Simulation summary

Within r2SCAN, TiMoCAs [P6̄m2] is found to have a resistivity from phonons at 300 K (in the basal plane) of 64.43 μΩ cm, a resistivity from phonons at 300 K (along c) of 51.44 μΩ cm, an electron-phonon coupling constant λ of 0.763 and an electrons' mean free path at 300 K of 3.053 nm. tantalum zirconium molybdenum phosphide (Ta₂ZrMoP₄) [P3m1] was studied in PBEsol (remark: doubtful), where its resistivity from phonons at 300 K (in the basal plane) equals 45.81 μΩ cm, its resistivity from phonons at 300 K (along c) equals 107.5 μΩ cm, its electron-phonon coupling constant λ equals 0.188 and its electrons' mean free path at 300 K equals 7.455 nm.